Calculated properties

PET-OMat-S (machine-learned potential) predicts that TiNbO4 in Cmmm (+2% uniaxial strain along [001]) has a mean atomic volume of 11.6 A^3/atom.
DFT (PBE) gives CsLiPb₂Cl₆ in P4/mmm, #123 (at 6 GPa) a mean atomic volume of 30.0 A^3/atom.